{"formula": "monoclinic HfO₂", "case": "tungsten interstitial defect, charge +3, spin 1/2, about C1 symmetry, nucleus: O with 1 W at 2.08 Å and 3 Hf at 2.10 to 2.29 Å, 2.08 Å from the atom with the most spin", "xc": "HSE06", "¹⁷O principal hyperfine coupling constant (smallest in magnitude) [MHz]": -0.13, "¹⁷O principal hyperfine coupling constant (middle by magnitude) [MHz]": 2.22, "oxygen-17 hyperfine interaction tensor eigenvalue farthest from zero [MHz]": -12.9, "core-polarization contribution to the ¹⁷O isotropic hyperfine coupling constant [MHz]": 2.23}
{"formula": "alpha-quartz SiO₂", "case": "oxygen–silicon divacancy (V_{O}–V_{Si}), charge +1, spin 1/2, about C1 symmetry, nucleus: O with 1 O at 1.32 Å and 1 Si at 1.90 Å, part of the defect and with the most spin", "xc": "HSE06", "remark": "this charge is never the stable one", "¹⁷O principal hyperfine coupling constant (smallest in magnitude) [MHz]": 32.5, "¹⁷O principal hyperfine coupling constant (middle by magnitude) [MHz]": 37.2, "oxygen-17 hyperfine interaction tensor eigenvalue farthest from zero [MHz]": -232, "core-polarization contribution to the ¹⁷O isotropic hyperfine coupling constant [MHz]": 74.0}
{"formula": "zircon (ZrSiO₄)", "case": "silicon vacancy, charge -3, spin 1/2, about Cs symmetry, nucleus: O with 1 Si at 1.62 Å and 2 Zr at 2.27 to 2.28 Å, 2.23 Å from the atom with the most spin", "xc": "HSE06", "remark": "this charge is never the stable one", "¹⁷O principal hyperfine coupling constant (smallest in magnitude) [MHz]": -62.9, "¹⁷O principal hyperfine coupling constant (middle by magnitude) [MHz]": -63.1, "oxygen-17 hyperfine interaction tensor eigenvalue farthest from zero [MHz]": -102, "core-polarization contribution to the ¹⁷O isotropic hyperfine coupling constant [MHz]": 9.56}
{"formula": "monoclinic ZrO₂", "sg": "P2₁/c", "case": "nitrogen interstitial defect, charge +2, spin 1/2, about C1 symmetry, nucleus: O with 1 N at 1.36 Å and 3 Zr at 2.26 to 2.44 Å, 1.36 Å from the atom with the most spin", "xc": "HSE06", "¹⁷O principal hyperfine coupling constant (smallest in magnitude) [MHz]": 6.82, "¹⁷O principal hyperfine coupling constant (middle by magnitude) [MHz]": 9.30, "oxygen-17 hyperfine interaction tensor eigenvalue farthest from zero [MHz]": -60.0, "core-polarization contribution to the ¹⁷O isotropic hyperfine coupling constant [MHz]": 16.3}
{"formula": "α-Al₂O₃", "case": "arsenic-for-aluminum substitution, charge +1, spin 1/2, about C3 symmetry, nucleus: O with 3 Al at 1.89 to 2.02 Å and 1 As at 2.00 Å, 2.0 Å from the atom with the most spin, mean of 3 alike", "xc": "HSE06", "remark": "this charge is never the stable one", "¹⁷O principal hyperfine coupling constant (smallest in magnitude) [MHz]": -30.2, "¹⁷O principal hyperfine coupling constant (middle by magnitude) [MHz]": -30.3, "oxygen-17 hyperfine interaction tensor eigenvalue farthest from zero [MHz]": -72.8, "core-polarization contribution to the ¹⁷O isotropic hyperfine coupling constant [MHz]": 11.0}
{"formula": "ZnO", "case": "oxygen divacancy (V_{O}–V_{O}), charge +1, spin 1/2, about C1 symmetry, nucleus: O with 4 Zn at 1.95 to 1.99 Å, 1.95 Å from the atom with the most spin", "xc": "HSE06", "remark": "this charge is never the stable one", "¹⁷O principal hyperfine coupling constant (smallest in magnitude) [MHz]": -12.5, "¹⁷O principal hyperfine coupling constant (middle by magnitude) [MHz]": -12.6, "oxygen-17 hyperfine interaction tensor eigenvalue farthest from zero [MHz]": -23.9, "core-polarization contribution to the ¹⁷O isotropic hyperfine coupling constant [MHz]": 2.86}
{"formula": "beta-Ga₂O₃", "sg": "C2/m", "case": "copper-for-gallium substitution, charge -1, spin 1/2, on the Ga site with 6 O at a mean 2.00 Å, about C1 symmetry, nucleus: O with 3 Ga at 1.85 to 2.07 Å and 1 Cu at 1.99 Å, 1.99 Å from the atom with the most spin", "xc": "HSE06", "¹⁷O principal hyperfine coupling constant (smallest in magnitude) [MHz]": -30.7, "¹⁷O principal hyperfine coupling constant (middle by magnitude) [MHz]": -30.7, "oxygen-17 hyperfine interaction tensor eigenvalue farthest from zero [MHz]": -65.6, "core-polarization contribution to the ¹⁷O isotropic hyperfine coupling constant [MHz]": 8.82}
{"formula": "MgO", "case": "nitrogen-for-oxygen substitution, charge +1, spin 1, about D3d symmetry, nucleus: O with 6 Mg at 2.10 to 2.15 Å, 2.92 Å from the atom with the most spin, mean of 6 alike", "xc": "HSE06", "¹⁷O principal hyperfine coupling constant (smallest in magnitude) [MHz]": 0.83, "¹⁷O principal hyperfine coupling constant (middle by magnitude) [MHz]": 0.86, "oxygen-17 hyperfine interaction tensor eigenvalue farthest from zero [MHz]": -13.9, "core-polarization contribution to the ¹⁷O isotropic hyperfine coupling constant [MHz]": 3.90}
{"formula": "HfZrO₄", "sg": "Pc", "case": "aluminum-for-zirconium substitution, polar orthorhombic phase, Hf and Zr in alternate (001) planes, charge +1, spin 1, about C1 symmetry, nucleus: O with 2 Zr at 2.00 to 2.25 Å and 1 Hf at 2.13 Å, 2.69 Å from the atom with the most spin", "xc": "HSE06", "remark": "a lower, rearranged state exists", "¹⁷O principal hyperfine coupling constant (smallest in magnitude) [MHz]": -0.35, "¹⁷O principal hyperfine coupling constant (middle by magnitude) [MHz]": -0.49, "oxygen-17 hyperfine interaction tensor eigenvalue farthest from zero [MHz]": -12.8, "core-polarization contribution to the ¹⁷O isotropic hyperfine coupling constant [MHz]": 3.41}
{"formula": "zircon-type HfSiO₄", "case": "oxygen vacancy, charge -3, spin 1/2, about Cs symmetry, nucleus: O with 1 Si at 1.77 Å and 2 Hf at 2.09 to 2.20 Å, 3.76 Å from the atom with the most spin", "xc": "HSE06", "remark": "the state is in doubt", "¹⁷O principal hyperfine coupling constant (smallest in magnitude) [MHz]": -0.93, "¹⁷O principal hyperfine coupling constant (middle by magnitude) [MHz]": 3.40, "oxygen-17 hyperfine interaction tensor eigenvalue farthest from zero [MHz]": 4.11, "core-polarization contribution to the ¹⁷O isotropic hyperfine coupling constant [MHz]": 0.81}
{"formula": "InGaZnO4", "sg": "P2/m", "case": "Sn on Ga's site next to a vacancy of Ga, Ga and Zn ordered in rows, charge -1, spin 1/2, about C1 symmetry, nucleus: O with 2 Ga at 1.88 to 2.21 Å and 2 Zn at 1.98 to 1.99 Å, 2.55 Å from the atom with the most spin", "xc": "HSE06", "remark": "this charge is never the stable one", "¹⁷O principal hyperfine coupling constant (smallest in magnitude) [MHz]": -10.1, "¹⁷O principal hyperfine coupling constant (middle by magnitude) [MHz]": -10.3, "oxygen-17 hyperfine interaction tensor eigenvalue farthest from zero [MHz]": -52.4, "core-polarization contribution to the ¹⁷O isotropic hyperfine coupling constant [MHz]": 11.6}
{"formula": "bixbyite In2O3", "sg": "Ia-3", "case": "S on O's site, charge +1, spin 1/2, about C1 symmetry, nucleus: O with 4 In at 2.23 to 2.34 Å and 1 S at 2.38 Å, 2.38 Å from the atom with the most spin", "xc": "HSE06", "remark": "this charge is never the stable one", "¹⁷O principal hyperfine coupling constant (smallest in magnitude) [MHz]": -30.1, "¹⁷O principal hyperfine coupling constant (middle by magnitude) [MHz]": -30.3, "oxygen-17 hyperfine interaction tensor eigenvalue farthest from zero [MHz]": -224, "core-polarization contribution to the ¹⁷O isotropic hyperfine coupling constant [MHz]": 56.9}
{"formula": "anatase TiO₂", "case": "aluminum–vacancy defect pair (Al_{Ti}–V_{O}), charge +2, spin 1/2, about C1 symmetry, nucleus: O with 3 Ti at 1.90 to 2.03 Å, 2.7 Å from the atom with the most spin", "xc": "HSE06", "remark": "the defect's images may have set the spin's place", "¹⁷O principal hyperfine coupling constant (smallest in magnitude) [MHz]": -1.99, "¹⁷O principal hyperfine coupling constant (middle by magnitude) [MHz]": -2.11, "oxygen-17 hyperfine interaction tensor eigenvalue farthest from zero [MHz]": -24.4, "core-polarization contribution to the ¹⁷O isotropic hyperfine coupling constant [MHz]": 6.28}
{"formula": "4H-SiC", "sg": "P6₃mc", "case": "phosphorus–oxygen defect pair (P_{Si}–Oᵢ), 4H polytype, charge 0, spin 1/2, on the hexagonal site of Si, about Cs symmetry, nucleus: O with 1 C at 1.41 Å and 1 P at 1.59 Å, part of the defect, 1.59 Å from the atom with the most spin", "xc": "HSE06", "remark": "this charge is never the stable one", "¹⁷O principal hyperfine coupling constant (smallest in magnitude) [MHz]": -65.9, "¹⁷O principal hyperfine coupling constant (middle by magnitude) [MHz]": -66.0, "oxygen-17 hyperfine interaction tensor eigenvalue farthest from zero [MHz]": -70.4, "core-polarization contribution to the ¹⁷O isotropic hyperfine coupling constant [MHz]": -0.57}
{"formula": "sinoite (Si₂N₂O)", "case": "oxygen divacancy (V_{O}–V_{O}), charge +1, spin 1/2, about Cs symmetry, nucleus: O with 2 Si at 1.63 to 1.64 Å, 3.61 Å from the atom with the most spin, mean of 2 alike", "xc": "HSE06", "remark": "this charge is never the stable one", "¹⁷O principal hyperfine coupling constant (smallest in magnitude) [MHz]": -2.95, "¹⁷O principal hyperfine coupling constant (middle by magnitude) [MHz]": -3.04, "oxygen-17 hyperfine interaction tensor eigenvalue farthest from zero [MHz]": -4.08, "core-polarization contribution to the ¹⁷O isotropic hyperfine coupling constant [MHz]": 0.19}
{"formula": "rutile GeO₂", "case": "germanium vacancy, charge -3, spin 1/2, about C1 symmetry, nucleus: O with 2 Ge at 1.77 to 1.78 Å, 2.79 Å from the atom with the most spin", "xc": "HSE06", "¹⁷O principal hyperfine coupling constant (smallest in magnitude) [MHz]": -4.32, "¹⁷O principal hyperfine coupling constant (middle by magnitude) [MHz]": -4.42, "oxygen-17 hyperfine interaction tensor eigenvalue farthest from zero [MHz]": -14.7, "core-polarization contribution to the ¹⁷O isotropic hyperfine coupling constant [MHz]": 2.57}